loss of one I atom from adsorbed SiHI3 to the surface, forming SiHI2* and I*, on Si-terminated Mo3Si(110) was studied in rev-vdW-DF2 (remark: it probably has a faster way to split), where its dTS(I-Si), breaking bond equals 5.29 Å, its magnitude of the TS imaginary frequency with the slab atoms held fixed equals 14 1/cm, its Bader charge on the adsorbate in the transition state (net) equals -0.74 e and its ZPE difference between transition state and initial state equals 0.00 eV.